First-principles data

RhRu₂ (P-3m1) / DFT-PBEsol / mean density of states in a window of roughly ±0.2 eV centred on EF: 1.057 states/eV per atom / mean Fermi velocity ⟨vF⟩: 5.189 10⁵ m/s
ScHf₄N₅ (I4/m), (001) surface plane, 9.0 Å slab / WC / mean density of states in a window of roughly ±0.2 eV centred on EF: 0.295 states/eV per atom